Calculations on LiGaRh4O8 [F-43m] with r2SCAN yield a number of electrons in occupied 2p states per O atom of 4.9 and an oxygen 2p band centre (filled states only, valence band top at zero) of -4.79 eV.
With r²SCAN+rVV10, we obtain for Li2AgIBr2 [Cmc21] a hole mass parallel to the c-axis of 1.4 m0, a b-axis hole effective mass of 20 m0 and an a-axis hole effective mass of 23 m0.
Calculations on Cu4S2Cl5 [P-1] with r2SCAN yield a second-order elastic constant C11 of 48.7 GPa, a second-order elastic constant C12 of 21.6 GPa, a second-order elastic constant C13 of 14.0 GPa, a second-order elastic constant C22 of 71.3 GPa, a second-order elastic constant C23 of 19.5 GPa and a second-order elastic constant C33 of 62.8 GPa.
Calculations on the Mg-Rh-Zn compound MgRhZn₆ [P6/mmm] with r2SCAN yield a bulk resistivity times mean free path along the axis where the product is largest of 13.3 ×10⁻¹⁶ Ω m².